At the Meep, on r2SCAN+rVV10 level, Ni6SbTe2 in I-4m2 shows a wire-grid extinction ratio at 365 nm of 17.5 dB and a wire-grid transmittance at 365 nm of 64 %.
At the Meep, on r2SCAN level, Ga₃Zn₂Mg₃ in Cmcm, No. 63 shows a wire-grid extinction ratio at 365 nm of 30.2 dB and a wire-grid transmittance at 365 nm of 79 %.